Compound & System & Functional & Remark & Result \\
\hline
reaction RhCp(CO)2* → Rh(CO)2* + (Cp)* on Rh(111) precovered with 10.2 O per nm² & 1.57 nm² cell & harmonic transition-state theory on RPBE//rev-vdW-DF2 & the barrier may be far too high, as the path may not begin at the reactant's lowest pose; DFT didn't follow the whole path; may be too fast, as any rise to the separated fragments isn't counted & decadic logarithm of the reactive sticking coefficient at 300 °C in the absence of blocking by the layer -36.4 \\
MoO$_2$Cl$_2$* → MoOCl$_2$* + O* on Mo(321) precovered with 10.8 O/nm² & 1.11 nm² cell & harmonic transition-state theory on RPBE//rev-vdW-DF2 & the barrier may be far too high, as the path may not begin at the reactant's lowest pose; the saddle has no imaginary mode on a rigid slab; the layer rearranges into a higher form than its reference, and a lower one may exist; an earlier saddle may be higher; may be too fast, as any rise to the separated fragments isn't counted & decadic logarithm of the reactive sticking coefficient at 300 °C in the absence of blocking by the layer -7.9 \\
reaction Ru(EtCp)2* → Ru(cyclo[C(CHCH3)CHCHCHCH])(EtCp)* + H* on Ru(0001) precovered with 7.5 O per nm² & 1.59 nm² cell & harmonic transition-state theory on r2SCAN+rVV10//rev-vdW-DF2 & the same calculation in rev-vdW-DF2 missed its lab check on clean surfaces' barriers; the barrier may be too high, as the path starts above the reactants' lowest state; any barrier to entering the layer is left out; may be too fast, as any rise to the separated fragments isn't counted & decadic logarithm of the reactive sticking coefficient at 300 °C in the absence of blocking by the layer 0.0 \\
the reaction Ir(EtCp)(cod)* → Ir(cyclo[C(CHCH3)CHCHCHCH])(cod)* + H* on Ir(111) precovered with 3.7 NH per nm² & 1.61 nm² cell, cod: 1,5-cyclooctadiene & harmonic transition-state theory on r2SCAN+rVV10//rev-vdW-DF2 & the same calculation in rev-vdW-DF2 missed its lab check on clean surfaces' barriers; the search may have missed a lower arrangement of the layer; any barrier to entering the layer is left out; may be too fast, as any rise to the separated fragments isn't counted & decadic logarithm of the reactive sticking coefficient at 300 °C in the absence of blocking by the layer -0.1 \\
the reaction Al(CH3)3* → Al(CH3)2* + CH3* on Al/Ni-terminated NiAl(110) precovered with 3.2 CH2CHCH2 per nm² & 0.94 nm² cell & harmonic transition-state theory on RPBE//rev-vdW-DF2 & the saddle has no imaginary mode on a rigid slab; may be too fast, as any rise to the separated fragments isn't counted & decadic logarithm of the reactive sticking coefficient at 300 °C in the absence of blocking by the layer -20.6 \\
the reaction TiCl4* → TiCl3* + Cl* on Si-terminated C54-TiSi2(111) precovered with 17.6 Ti per nm² & 1.36 nm² cell & harmonic transition-state theory on rev-vdW-DF2 & this method missed its lab check on clean surfaces' barriers; the program warned about an electronic state; may be too fast, as any rise to the separated fragments isn't counted & log10 of the reactive sticking probability at 300 °C 0.0 \\
reaction Ru(tmm)(CO)3* → Ru(CH2C(CH)CH2)(CO)3* + H* on Ru/Si-terminated CsCl-type RuSi(110) precovered with 2.4 tmm per nm² & 1.7 nm² cell, tmm: trimethylenemethane & harmonic transition-state theory on RPBE//rev-vdW-DF2 & may be too fast, as any rise to the separated fragments isn't counted & decadic logarithm of the reactive sticking coefficient at 300 °C in the absence of blocking by the layer -26.6 \\
MoCl$_5$(a) → MoCl$_4$(a) + Cl(a) on Si-terminated t-MoSi$_2$(112) predosed to a coverage of 19.4 Mo atoms/nm² & 1.24 nm² cell & harmonic transition-state theory on RPBE//rev-vdW-DF2 & the saddle has no imaginary mode on a rigid slab; may be too fast, as any rise to the separated fragments isn't counted; further bonds break past the saddle & log10 of the reactive sticking probability at 300 °C 0.0 \\